1. wurtzite ZnS (P63mc), started as wurtzite: PBE+D3 ΔE relative to P63mc (form 1) 1.90 meV/atom
2. 2H-silicon carbide, started as wurtzite: r²SCAN (remark: doubtful: it includes the strain energy of another functional's geometry) ΔE relative to P63mc (form 1) 3.82 meV/atom